Computed values

Crystal  Symmetry  Case  Method  Remark  Result
rhombohedral ordered CdTe₀.₂₅S₀.₇₅  R3m  -  HSE06  or more  largest principal hole effective mass (HSE06) 50 m_0
P4/mmm K2PdCl4(001) on R-3c Al2O3(01-12)  -  -  r2SCAN+rVV10  -  interface separation energy 0.355 J/m^2; shortest film–substrate distance 2.48 Å; interface dipole Δ -2.94 eV
WB₂(0001)/SrTe(100)  -  -  r2SCAN+rVV10  -  shortest film–substrate distance 2.84 Å; interface dipole Δ 2.33 eV
Fm-3m SrF2(111) on R-3m RbErS2(0001)  -  -  r2SCAN+rVV10  -  interface separation energy 0.197 J/m^2; shortest film–substrate distance 3.03 Å; interface dipole Δ 0.317 eV
CoSi₂(111)/c-BN(110)  -  -  r2SCAN+rVV10  this method failed a lab check: work of separation  interface separation energy 1.14 J/m^2
Ga₂AsP(100) [zincblende (110)]/Bi₂O₂Te(103)  -  -  r2SCAN+rVV10  -  interface separation energy 0.792 J/m^2; shortest film–substrate distance 1.93 Å; interface dipole Δ 0.588 eV
Ti5Nb2  C2/c  -  r2SCAN  the magnetic order is undecided  net spin moment 0.0 Bohr magnetons per atom
RbLaO₂(0001)/Si(100), fit 3  -  -  r2SCAN+rVV10  -  interface separation energy 0.314 J/m^2; shortest film–substrate distance 3.62 Å; interface dipole Δ -3.55 eV
Hf(0001)/Cu₃Au(111)  -  -  r2SCAN+rVV10  -  interface separation energy 3.91 J/m^2; shortest film–substrate distance 2.62 Å; contact potential difference V_CPD -0.225 eV
KI(110)/MoSe₂(0001)  -  -  r2SCAN+rVV10  -  interface separation energy 0.232 J/m^2; shortest film–substrate distance 3.59 Å; interface dipole Δ -0.218 eV
Pd6Au5As  Immm  -  r2SCAN  -  formation energy -0.2 eV atom⁻¹
zinc blende MgS  -  -  r2SCAN+rVV10  -  calculated E_g 4.1 eV
SiB₃(110)/Sb₂Se₃(100)  -  -  r2SCAN+rVV10  -  interface separation energy 1.42 J/m^2; shortest film–substrate distance 2.01 Å; interface dipole Δ -0.453 eV
rhombohedral YBiTe₃  R3m  (0001) face  r2SCAN+D4  -  surface energy γ 0.1 J/m^2
CsAuCl₃(112) grown on cubic ZnS(110)  -  -  r2SCAN+rVV10 with HSE06 band edges  -  valence band step from the substrate to the film -0.338 eV; conduction band step from the substrate to the film -2.90 eV
rhombohedral PbRe₂O₆  R3̄m  no spin  r2SCAN  -  ρ 9.53 g/cm^3; cohesive energy of the solid 5.51 eV atom⁻¹; N(E_F) 0.507 per eV per atom
Al(110)/rhombohedral BaTiO₃(112̄0) interface  -  -  r2SCAN+rVV10 with HSE06 band edges  this method failed a lab check: a barrier's change between two metals on one substrate  n-type Schottky barrier height 0.216 eV; p-type Schottky barrier height 3.45 eV
AuSn(101̄0)/La₂SiO₅(010)  -  -  r2SCAN+rVV10  -  shortest film–substrate distance 2.14 Å; interface dipole Δ 1.25 eV
Ca₃BiN(110) grown on TlF(100)  -  -  r2SCAN+rVV10 with HSE06 band edges  -  valence band step from the substrate to the film 3.73 eV; conduction band step from the substrate to the film 0.942 eV
AlB2-type YSi₂(101̄1)/Zn₂PN₃(100)  -  -  r2SCAN+rVV10  this method failed a lab check: work of separation  interface separation energy 1.48 J/m^2
alpha-cristobalite GaPO₄  -  -  r2SCAN  -  G-modulus 25 GPa; Young's modulus (Y) 53 GPa
WSTe/MoTe₂ vdW heterojunction  -  -  r2SCAN+rVV10  -  interlayer adhesion energy 17.6 meV/Å^2; interlayer separation 3.93 Å; interface dipole Δ -0.0742 eV
LuNiSb(110) grown on La₂Hf₂O₇(110)  -  -  r2SCAN+rVV10 with HSE06 band edges  -  valence band step from the substrate to the film 4.45 eV; conduction band step from the substrate to the film -1.11 eV
P63/mmc ZrNi3(10-10) on Pmmn CuTe(001)  -  -  r2SCAN+rVV10  -  interface separation energy 1.57 J/m^2; shortest film–substrate distance 2.47 Å; contact potential difference V_CPD -0.713 eV